Simulation summary

monoclinic HfO2 (No. 14), Ca_Hf defect, net spin 0 μB at charge 0 and 1 μB at charge -1, in a metastable form at charge -1 | DFT (r2SCAN) (remark: one charge is never the lowest (negative U)) | offset ΔQ of the potential energy curve minima for charge states 0 and -1: 7.68 amu^½ Å | maximum atomic displacement between charge states 0 and -1: 1.34 Å